Computed values

MACE-MPA-0 (machine-learned potential) run on NiO (nickel oxide) in R-3m, No. 166, under biaxial strain of +2.4% in the (11-20) plane finished: strain energy E_s = 13.86 meV atom⁻¹, mean in-plane stress (negative in compression) = 9.641 GPa
PET-MAD-S 1.6+D3(BJ) (machine-learned potential) run on AlB5N5P in Cm, +2.25% shear strain between [100] and [010] finished: strain energy E_s = 3.046 meV atom⁻¹, stress in shear = 4.005 GPa
MACE-MPA-0 (machine-learned potential) run on SnSi5C6 in R3, +0.8% biaxial strain in the (0001) plane finished: strain energy E_s = 2.196 meV atom⁻¹, mean in-plane stress (negative in compression) = 3.754 GPa
DFT (PBE) run on BaSrZr₂O₆ (barium strontium zirconium oxide) in Cmcm, No. 63, under biaxial strain of +1.6% in the (001) plane finished: strain energy E_s = 6.618 meV atom⁻¹, mean in-plane stress (negative in compression) = 4.568 GPa
DFT (PBE) run on intermetallic Ru₂Co₂CuAl₃ in P2/m, No. 10, +3% biaxial strain in (001), no Poisson relaxation (remark: doubtful) finished: strain energy E_s = 27.37 meV atom⁻¹
MACE-MPA-0 (machine-learned potential) run on MoReS₄ (molybdenum rhenium sulfide), freestanding sheet, in-plane ε_xx = ε_yy = -0.8% finished: strain energy E_s = 2.467 meV atom⁻¹, avg. in-plane σ_2D (tension > 0) = -1.662 N/m
PET-OMat-S (machine-learned potential) run on intermetallic NbMo₂ in P-3m1, No. 164, [1-100]–[0001] shear strain: +4.5% finished: strain energy E_s = 10.46 meV atom⁻¹, stress in shear = 4.512 GPa
Stillinger-Weber (force field) run on HgZnSSe in R3m, No. 160, under biaxial strain of +1% in the (0001) plane finished: strain energy E_s = 1.683 meV atom⁻¹, mean in-plane stress (negative in compression) = 1.137 GPa